Computed values

We ran r²SCAN-D4/SMD//B3LYP-D4 on the aqueous cleavage of the Ge-Si bond of GeH(GeH3)2-SiH3 (a cluster model of SiGe) by HF2⁻ (3 further explicit waters, etchant at 1 mol/L, direct path with no adduct) (remark: this method missed its lab check; no saddle was found, so a constrained structure stands in for it) and found that its Gibbs free energy of the first transition state (Ge-F bond formation and Ge-Si bond cleavage) relative to the separated reactants at 25 °C is 176.3 kJ mol⁻¹. We ran LAK on r²SCAN geometries on an O atom (bonded to 1 In and 3 Ga; 3.00 Å from the defect) at an O vacancy (charge 0; the missing O was bonded to 3 Ga; nearest metals Ga at 1.5 Å, Ga at 1.6 Å, Ga at 2.2 Å, Ga at 3.5 Å and Ga at 3.9 Å) in amorphous In-Ga oxide (In:Ga = 1:5) (remark: such values missed their lab check; a learned potential made the glass) and found that its oxygen-17 quadrupolar coupling C_Q is -2.82 MHz. We ran r2SCAN on a Zn atom (neighbours O at 1.90, 2.01 and 2.06 Å; nearest metal Ga at 2.78 Å; 1.9 Å from the defect) at an O vacancy (charge +1; the missing O was bonded to 1 In and 3 Zn; nearest metals In at 1.6 Å, Zn at 1.9 Å, Zn at 2.3 Å, Zn at 2.4 Å and Ga at 3.6 Å) in amorphous phase of InGaZnO<sub>4</sub> (270 K/ps quench) (remark: a learned potential made the glass; this form is never the stable one in HSE06) and found that its s-projected atomic spin population (PAW sphere) is 0.031 electrons, its spin-up minus spin-down p occupancy of the atom's PAW sphere is 0.034 electrons and its atomic d spin population ρ<sub>d</sub> within the PAW radius is 0.007 electrons. When one Li atom on free-standing monolayer 1H-MoS2 with one Mo vacancy is calculated with rev-vdW-DF2 on r²SCAN+rVV10 geometries (remark: not checked against measurements; a trap on the path costs more to leave; leaving the opening costs more), the through-sheet diffusion barrier from where the atom lands is 0.01 eV. We ran r²SCAN+rVV10 on the band of the antisymmetric Ge-H stretch of GeH2 bonded to Ge and Si (one mode per cell) at the reacting site after the step Ge2H6(g) → Ge2H5* + H* (at neighbouring atoms of two dimers in one row (bare Si and bare Si)) on pristine Si(001)(2×1) (A<sub>cell</sub> = 2.4 nm²) (remark: not checked against measurements; this method's intensities are noisy on Si and Ge, and weak ones by twofold or more; the product may have lower forms) and found that its per-cell infrared absorption intensity for light polarized normal to the surface is 6.6 km/mol. When the reaction Ge-H* + ZnEt2 → Ge-ZnEt* + C2H6 (ligand exchange on a hydrogen-ended surface) on Ge(100)-(2×1), with one H on each dimer atom (1.28 nm² cell) is calculated with transition-state theory on HSE06-D3(BJ)//r²SCAN+rVV10 (remark: not checked against measurements), the base-10 logarithm of the rate constant (s⁻¹) at 100 °C, with the adsorbed state as the initial state is -3.0, the base-10 logarithm of the rate constant (s⁻¹) at 200 °C, with the adsorbed state as the initial state is 0.4, the base-10 logarithm of the rate constant (s⁻¹) at 300 °C, with the adsorbed state as the initial state is 2.5 and the base-10 logarithm of the rate constant (s⁻¹) at 400 °C, with the adsorbed state as the initial state is 4.1. When the gas-phase dissociative ionization e⁻ + AlMePh → AlPh + CH3⁺ + 2 e⁻ is calculated with B2GP-PLYP-D3(BJ)//ωB97X-D3(BJ) (remark: not checked against measurements), the thermochemical threshold at 0 K is 11.62 eV. We ran RPBE on rescaled rev-vdW-DF2 geometries on one carbon atom incorporated in delta-phase Ni<sub>2</sub>Si at the nickel lattice site 3.8 Å below the (100) surface terminated by nickel (c > a > b cell setting, C does not stay on the site when relaxed) (remark: the same calculation in rev-vdW-DF2 missed its lab check on pure metals; the clean slab may be magnetic) and found that its E<sub>f</sub>(C_Ni) referenced to CH<sub>4</sub>(g) − 2 H<sub>2</sub>(g) and to FM bulk Ni is 4.36 eV. We ran LC-ωPBE-D3(BJ)/SMD//B3LYP-D4 on the wet-etch step in which aqueous HF<sub>2</sub>⁻ breaks the Ge-Si bond of the SiGe cluster model Ge(SiH<sub>3</sub>)(OH)<sub>2</sub>-SiH<sub>3</sub> (1 further explicit water, etchant at 1 mol/L, associative path) (remark: this method missed its lab check; with so few waters the separated reactants lie too high, so the etchant seems too reactive) and found that its relative Gibbs energy of the pre-reactive complex (25 °C, separated reactants as zero) is 17.4 kJ mol⁻¹, its G<sub>rel</sub> of the 1st TS (forming Ge–F bond, 25 °C, zero at separated reactants) is 56.9 kJ mol⁻¹, its free energy of intermediate 1 (adduct) at 25 °C with respect to the separated reactants is 43.0 kJ mol⁻¹, its ΔG(IM2) relative to isolated reactants (bond cleaved, new group on central atom, T = 25 °C) is 137.3 kJ mol⁻¹, its relative free energy of TS3 (3 H transfers, 25 °C, isolated reactants = 0) is 141.9 kJ mol⁻¹ and its relative Gibbs energy of the post-reaction complex (25 °C, separated reactants as zero) is -20.5 kJ mol⁻¹. When the reaction Rh(C2H4)(acac)* → Rh(acac)* + C2H4* on Rh(211) (acac: acetylacetonate) is calculated with r²SCAN+rVV10//rev-vdW-DF2 (remark: this method puts whole depositions too far uphill; the slab's lower magnetic state isn't used), the energy change of the surface reaction, each species adsorbed on its own is -0.42 eV. We ran HSE06 on the C-H pair (C<sub>i</sub>–H<sub>i</sub>) in 4H-SiC (4H polytype, charge 0, spin 1/2, about Cs symmetry, nucleus: Si with 4 C at 1.78 to 1.90 Å, 1.78 Å from the atom with the most spin) and found that its Voronoi spin population of the atom is 0.031 electrons, its s-projected spin magnetization within the atom's PAW sphere is -0.003 electrons, its site-projected net spin of p character (PAW sphere) is -0.004 electrons and its N<sub>d</sub>↑ − N<sub>d</sub>↓ in the atom's PAW sphere is 0.015 electrons. We ran r2SCAN on regular Al-O bond near the a-Al<sub>2</sub>O<sub>3</sub>/a-SiO<sub>2</sub> interface (0.6 Å into the amorphous Al2O3 from interface 1, total charge 0, reaction: Al-O + H2O → Al-OH + H-O) (remark: one path at one site in one model; the bonds that change differ from those named; an end point may not be fully relaxed; more than one step, with one saddle converged; the path dips below its end; only H's modes are counted, with one too many at the saddle; not checked against measurements) and found that its vibrational zero-point term in the forward activation barrier for ¹H is -0.061 eV, its change in forward barrier height due to zero-point energy, deuterated is -0.043 eV, its zero-point contribution to the barrier of the back reaction with hydrogen is -0.101 eV, its zero-point energy correction to the reverse barrier for deuterium is -0.071 eV, its ΔE<sub>ZPE</sub> (reaction, H) is 0.040 eV and its ZPE correction to the reaction energy (D) is 0.028 eV. We ran PBE0-D3(BJ) on r²SCAN+rVV10 geometries on one Cl2 molecule in BPSG oxide with atomic ratios B/Si = 3/14 and P/Si = 2/14 (simulation cell Si<sub>28</sub>B<sub>6</sub>P<sub>4</sub>O<sub>75</sub>) (at the minimum-energy site of one simulation cell, centre 2.91 Å from the closest atom of the guest-free glass, closest contact Cl···O = 2.66 Å) (remark: not checked against measurements; the glass is a bond-switching model) and found that its insertion energy (from the gas phase, negative when bound) is -0.38 eV. When cubic VZn<sub>3</sub> in Pm-3m, No. 221 is calculated with rev-vdW-DF2 (remark: not checked against measurements), the harmonic formation enthalpy at 298 K is -0.052 eV atom⁻¹. When the reaction Al(dmap)Cl2* → AlCl2* + dmap* on Al/Ni-terminated NiAl(110) (dmap: 1-dimethylamino-2-propoxide) is calculated with optB88-vdW//rev-vdW-DF2 (remark: this method puts whole depositions too far uphill; an adsorbate has partly split), the energy change of the surface reaction, each species adsorbed on its own is 0.85 eV. When an F atom (bonded to Hf of the surface; accepting an H bond from O) of reacted XeF2 (split into Xe (on Hf) and 2 × F (on Hf)) on hydroxylated monoclinic HfO<sub>2</sub> (-111) facet with 2.3 terminal OH and 2.3 μ-OH groups per nm² (adsorbed at a surface density of 0.76 × 10¹⁴ per cm²) is calculated with r²SCAN+rVV10 (remark: other products may be lower), the bond length between adsorbate F and surface Hf is 2.04 Å, the acceptor···H separation in the H bond accepted from O–H is 1.41 Å and the vertical position with respect to the top non-H surface atom prior to adsorption is 0.3 Å.